GGA-PBE run on beta-diniobium nitride finished: density of states within about 0.4 eV of the Fermi level = 0.431 states/eV per atom
GGA-PBE run on silver(II) oxide (AgO) (P4₂/mmc) finished: density of states within about 0.4 eV of the Fermi level = 0.500 states/eV per atom